Calculated properties

When the (010) surface plane of orthorhombic Ba3MgGe2 (Ibam) (23.0 Å slab) is calculated with HSE12+SOC (remark: doubtful: it includes the strain energy of another functional's geometry), the surface energy per unit area is 0.41 J/m2.
We ran rigid-ion Morse (force field) on the (11-20) surface of Cu2FeAlO4 (P-3m1) (5.6 Å film) and found that its surface energy per unit area is 1.57 J/m2.
When the (010) surface plane of orthorhombic TiMoAl2 (Imm2) (8.4 Å slab) is calculated with HSE06 (remark: doubtful: it includes the strain energy of another functional's geometry), the surface energy per unit area is 1.99 J/m2.
When the (010) surface plane of orthorhombic Mg2LaPt (Cmcm) (15.5 Å slab) is calculated with PET-OMAD-S (machine-learned potential), the surface energy per unit area is 0.82 J/m2.
We ran r2SCAN+rVV10 on the (11-20) surface plane of rhombohedral Co3Cu (R-3m) (7.4 Å slab) (remark: doubtful: it includes the strain energy of another functional's geometry) and found that its surface energy per unit area is 2.75 J/m2.
We ran PET-OMat-S (machine-learned potential) on the (11-20) surface plane of trigonal LaAlWO6 (P312) (5.1 Å slab) and found that its surface energy per unit area is 0.92 J/m2.
We ran PBEsol on the (11-20) surface plane of rhombohedral CsReCl6 (R-3) (14.0 Å slab) and found that its surface energy per unit area is 0.05 J/m2.
When the (010) surface plane of orthorhombic Co6GaAl5 (Cmmm) (18.0 Å slab) is calculated with MACE-MPA-0 (machine-learned potential), the surface energy per unit area is 2.09 J/m2.
We ran PET-MAD-S 1.6 (machine-learned potential) on the (101) surface of La3V2N6 (I4/mmm) (3.8 Å film) and found that its surface energy per unit area is 1.13 J/m2.
We ran PBEsol on the (11-20) surface plane of rhombohedral InGa4P2Sb3 (R3m) (8.4 Å slab) and found that its surface energy per unit area is 0.54 J/m2.
When the (10-10) surface plane of hexagonal TiIrP (P-62m) (16.1 Å slab) is calculated with vdW-DF2 (remark: doubtful: it includes the strain energy of another functional's geometry), the surface energy per unit area is 1.59 J/m2.
When the (010) surface plane of orthorhombic Y2Rh2In (Immm) (5.8 Å slab) is calculated with PBEsol, the surface energy per unit area is 1.55 J/m2.
When the (10-10) surface plane of trigonal Ga6P5As (P31m) (11.6 Å slab) is calculated with HISS (remark: doubtful: it includes the strain energy of another functional's geometry), the surface energy per unit area is 0.83 J/m2.
We ran PBEsol on the (10-10) surface of MgPb2S3 (P-3m1) (13.8 Å film) and found that its surface energy per unit area is 0.53 J/m2.
When the (110) surface plane of monoclinic Fe2Pd8Sb (C2/m) (7.6 Å slab) is calculated with PET-OMat-S (machine-learned potential), the surface energy per unit area is 1.50 J/m2.
We ran PET-MAD-S 1.6 (machine-learned potential) on the (001) surface of TaVB3 (Cmcm) (4.6 Å film) and found that its surface energy per unit area is 3.44 J/m2.